compound & space group & system & functional & remark & result \\
\hline
CaZn2Ag2 & I4/mmm & - & GGA-PBEsol & - & softest optical mode frequency at q = 0 (negative if unstable) 89.25 cm⁻¹; basal-plane resistivity due to electron-phonon scattering at 300 K 9.701 μΩ·cm; ρc (phonon-limited, 300 K) 8.818 μΩ·cm; EPC constant λ 0.335; electronic mean free path ℓ at 300 K 11.56 nm \\
FrCsPb2F6 & No. 225 & (111) biaxial strain, ε = -0.8% & B3LYP & - & softest optical mode frequency at q = 0 (negative if unstable) -56.89 cm⁻¹ \\
Li2SnGeTe4 & No. 42 & - & r²SCAN & - & softest optical mode frequency at q = 0 (negative if unstable) 36.74 cm⁻¹ \\
LaRuP & No. 194 & - & SevenNet-0 (machine-learned potential) & - & softest optical mode frequency at q = 0 (negative if unstable) -63.70 cm⁻¹ \\
β-Cu2HgI4 & No. 121 & uniaxial strain ∥ [001]: -3% & r²SCAN & - & softest optical mode frequency at q = 0 (negative if unstable) 37.18 cm⁻¹ \\
Zn2STe & R3m & +5.4% shear strain between [0001] and [1-100] & GGA-PBEsol & - & softest optical mode frequency at q = 0 (negative if unstable) 33.50 cm⁻¹ \\
Rb2SnTeO6 & No. 146 & - & GGA-PBEsol & - & softest optical mode frequency at q = 0 (negative if unstable) 93.44 cm⁻¹; ε∞ (isotropic average) 3.322; static refractive index n(0) averaged over directions 1.823; Δn (ne − no) -0.166 \\
Ga4AlP5 & No. 82 & - & GFN1-xTB (tight binding) & - & softest optical mode frequency at q = 0 (negative if unstable) 99.38 cm⁻¹ \\
D022 VAl3 & I4/mmm & +1% biaxial strain in the (110) plane & HISS & - & softest optical mode frequency at q = 0 (negative if unstable) 228.3 cm⁻¹ \\
MgSeO4 & No. 82 & - & GGA-PBEsol & - & softest optical mode frequency at q = 0 (negative if unstable) 94.64 cm⁻¹; ε∞ (isotropic average) 2.209; static refractive index n(0) averaged over directions 1.486; Δn (ne − no) 0.007 \\
TlZnF3 & No. 221 & - & PET-MAD-S 1.6 (machine-learned potential) & - & softest optical mode frequency at q = 0 (negative if unstable) 76.12 cm⁻¹; average κL at 300 K 2.136 W/m-K; orientation-averaged phonon thermal conductivity at 300 K for isotopically pure material 2.144 W/m-K \\
SrHfSe3 & P-1 & on the lattice of BaHfSe3 & GGA-PBEsol & doubtful: differences from other cells or methods may come from unequal k-meshes, smearings or other settings & softest optical mode frequency at q = 0 (negative if unstable) -57.38 cm⁻¹ \\